Computed values

r2SCAN meta-GGA predicts that La₄Ga₃ [No. 220] has a formation energy from the elements of -0.54 eV per atom.
r2SCAN meta-GGA gives YBiV2O8 [I-4m2] a formation energy from the elements of -2.70 eV per atom.
r2SCAN+rVV10 gives K₁₆ZnO₂(CN₂)₇ [No. 12] a formation energy from the elements of -0.73 eV per atom.
r2SCAN meta-GGA predicts that AcVO₄ [No. 88] has a formation energy from the elements of -3.30 eV per atom.